First-principles data

When rhombohedral CH$_{3}$NH$_{3}$SnI$_{3}$ (space group R3m, #160) is calculated with HSE06 with spin-orbit coupling, the Rashba parameter at the conduction band minimum (HSE06) is 0.43 eV Å, the HSE06 valence-band-edge Rashba constant is 0.46 eV Å, the HSE06 overall share of conduction-band-edge spins along a single axis is 50 %, the direct–fundamental bandgap difference ΔE$_{g}$ in HSE06 with SOC is 0.00 eV, the overall uniaxial spin fraction at the valence band maximum in HSE06 is 50 % and the ΔE$_{valley}$ (VBM, HSE06) is 0.000 meV. When AgHg2GaTe4 (space group Pmn21) is calculated with HSE06 with spin-orbit coupling, the Rashba parameter at the conduction band minimum (HSE06) is 0.35 eV Å, the proportion of conduction band edge spin polarization along one axis, HSE06 hybrid functional is 53 %, the HSE06 overall share of conduction-band-edge spins along a single axis is 53 %, the ΔE$_{valley}$ (VBM, HSE06) is 0.000 meV and the direct–fundamental bandgap difference ΔE$_{g}$ in HSE06 with SOC is 0.00 eV.